First-principles data

Compound, Space group, Method, Shear modulus [GPa], Young's modulus [GPa], expt.
orthorhombic AuCs3Sn4, Pmmn, r²SCAN, 8, 19, -
kagome-staircase Ni3O8V2, -, r2SCAN+U, 71, 182, -
orthorhombic FePZr, Pnma, r²SCAN, 102, 252, -
orthorhombic NSc2Zn, Cmcm, r2SCAN+rVV10, 59, 153, -
TiGeSi, C2/c, DFT-LDA, 111, 266, -
tetragonal CO2, P42/mnm, r2SCAN+rVV10, 6, 14, "CO2 (solid, Pa-3): Young's modulus = 13.12 GPa (80 K)"
tetragonal NiPt2Zn, P4/mmm, r²SCAN, 78, 210, -
rocksalt CTa, Fm-3m, r²SCAN, 232, 567, "shear modulus = 221 GPa, Young's modulus = 560 GPa"
rhombohedral Sb2SnTe4, R-3m, r2SCAN+rVV10, 18, 45, -
GeI2Br, C2/m, r2SCAN+rVV10, 6, 14, -
tetragonal CdPd2Pr2, P4/mbm, r²SCAN, 27, 73, -
orthorhombic Ca4CrN4, Pnma, r²SCAN, 39, 99, -
hexagonal Cu2Ga3Tb, P6/mmm, r²SCAN, 61, 154, -
orthorhombic Ag4Ge4Sr3, Immm, r²SCAN, 28, 72, -
CaAg10Al2, C2/m, r²SCAN, 28, 77, -
monoclinic Hf2N4Sc3, C2/m, r²SCAN, 128, 314, -